We ran HSE06 hybrid DFT on ordered Rb0.4Li0.6Cl (space group Immm) and found that its theoretical electronic band gap is 6.05 eV.

When Mg5AgGa6 (space group Immm) is calculated with r2SCAN meta-GGA, the L* value is 89, the CIELAB a* is -3, the CIELAB yellow-blue coordinate b* is -2 and the CIE 1976 a,b chroma is 4.

We ran r²SCAN+U+rVV10 shifted to the HSE06 gap on NiMn2O6 (space group C2/m) and found that its direct absorption edge (α = 1 μm⁻¹) is 2.94 eV, its theoretical offset of the absorption onset above the band gap is 0.25 eV, its direct absorption edge (α = 10 μm⁻¹) is 3.11 eV, its α_direct at λ = 589 nm is 0.00 per μm and its ideal solar conversion efficiency of a 0.5 micron thick PV cell without phonon-assisted absorption is 4.8 %.

When Y2PtCu3Ge4 (space group P-4m2) is calculated with r2SCAN meta-GGA, the unscreened free-carrier plasma energy ħω_p is 4.71 eV, the minimum principal-axis bare plasma energy ħω_p,min is 4.21 eV, the lowest plasmon excitation energy is 15.67 eV, the −ε′/ε″ (633 nm) is 0.22, the α_s (opaque sample) is 38 % and the luminous transmittance of a 10 nm thick film is 28 %.

We ran r²SCAN+U on V4(P4O13)(PO4)(P2O7) (space group P-1) and found that its energy above the hull (EAH) is 8 meV atom⁻¹ and its density is 3.04 g cm⁻³.

We ran r²SCAN+U on Cr3Ta8O24 (space group Pmm2) and found that its total spin moment M_spin with spin–orbit coupling (SOC) is 3.00 μB per formula unit.

When C6H8CuIN2 (space group P21/c) is calculated with r²SCAN+rVV10, the energy above the hull (EAH) is 173 meV atom⁻¹, the E_coh is 4.54 eV atom⁻¹, the density is 2.54 g cm⁻³ and the SOC-corrected formation energy is -0.091 eV atom⁻¹.

We ran r2SCAN meta-GGA on MgCoZn11 (space group C2/m) and found that its C11 is 130 GPa, its C12 is 64.2 GPa, its C13 is 67.4 GPa, its C22 is 120 GPa, its C23 is 84.8 GPa and its C33 is 143 GPa.

We ran r²SCAN+rVV10 on Cs2Se2S (space group Cmc21) and found that its average Bader volume per Cs atom is 38.9 Å3, its average Bader volume per Se atom is 37.9 Å3 and its average Bader volume per S atom is 29.1 Å3.

When Pt9Zn2In (space group P4/mmm) is calculated with r2SCAN meta-GGA, the K_0 is 230 GPa.

We ran r²SCAN+rVV10 on Ba6Te3Se2S (space group C2/m) and found that its mean net atomic charge of Ba from Bader analysis is 1.43 e, its mean net atomic charge of Te from Bader analysis is -1.40 e, its mean net atomic charge of Se from Bader analysis is -1.45 e and its mean net atomic charge of S from Bader analysis is -1.49 e.

When Hf4Ir7Ga6 (space group Im-3m) is calculated with r2SCAN meta-GGA, the mean net atomic charge of Hf from Bader analysis is 1.89 e, the mean net atomic charge of Ir from Bader analysis is -1.24 e and the mean net atomic charge of Ga from Bader analysis is 0.19 e.

We ran r²SCAN+U on PbAcCu2F8 (space group I-4) and found that its V/N is 15.6 Å³ per atom.

When LaY3 (space group R-3m) is calculated with r2SCAN meta-GGA, the max. atomic-sphere spin moment m_s is 0.29 μ_B.

We ran r2SCAN meta-GGA on LaPt4Zn (space group P-6m2) and found that its unscreened free-carrier plasma energy ħω_p is 3.86 eV, its minimum principal-axis bare plasma energy ħω_p,min is 3.47 eV, its −ε′/ε″ (633 nm) is 0.10, its α_s (opaque sample) is 41 %, its luminous transmittance of a 10 nm thick film is 23 % and its width of the hyperbolic region is 0.00 eV.

We ran r2SCAN meta-GGA on the 99Ru Mössbauer effect in Ru2CrGa (space group P4/mmm) and found that its chemical isomer shift of Ru relative to ruthenium metal is -0.26 mm/s.

We ran r2SCAN meta-GGA on CaPd9Sb2 (space group P4/mmm) and found that its zz component of the Ca electric-field-gradient tensor in its principal axis system is 0.83 ×10²¹ V/m², its asymmetry parameter of the electric field gradient at Ca is 0.00, its magnitude of the Ca quadrupole coupling constant is 0.821 MHz, its max. NQR freq. (Ca) is 0.176 MHz, its zz component of the Sb electric-field-gradient tensor in its principal axis system is -1.17 ×10²¹ V/m² and its asymmetry parameter of the electric field gradient at Sb is 0.00.

We ran r2SCAN meta-GGA on TaMnGaC (space group P63mc) and found that its ρλ product along the least favorable axis is 128 ×10⁻¹⁶ Ω m².

We ran r2SCAN meta-GGA on Rh8Al (space group I4/mmm) and found that its unscreened free-carrier plasma energy ħω_p is 4.66 eV, its minimum principal-axis bare plasma energy ħω_p,min is 4.51 eV, its lowest plasmon excitation energy is 22.66 eV, its −ε′/ε″ (633 nm) is 0.87, its α_s (opaque sample) is 21 % and its luminous transmittance of a 10 nm thick film is 13 %.

We ran r²SCAN+rVV10 on Cs3Bi (space group Fm-3m) and found that its mean net atomic charge of Cs from Bader analysis is 0.62 e and its mean net atomic charge of Bi from Bader analysis is -1.86 e.

When BaPtTaO6 (space group P312) is calculated with r2SCAN meta-GGA, the normalized volume derivative of the magnetic moment, (V/M)(dM/dV) is 0.10 and the K is 87.8 GPa.

We ran r2SCAN meta-GGA on CuAu5Zn6 (space group Immm) and found that its ε′(633 nm) is -12 and its imaginary permittivity ε″ at 633 nm is 10.

We ran r²SCAN+rVV10 on the 119Sn Mössbauer effect in Tl2SnCl6 (space group Fm-3m) and found that its isomer shift at Sn nuclei (CaSnO3 or SnO2 standard) is 0.66 mm/s and its Sn Mössbauer ΔE_Q is 0.00 mm/s.

We ran r2SCAN meta-GGA on Ni6In2C (space group Fm-3m) and found that its modulus of elasticity in shear is 52.3 GPa, its E-modulus is 143 GPa, its Poisson ratio is 0.37, its density is 9.28 g cm⁻³, its K is 180 GPa and its universal elastic anisotropy index is 0.36.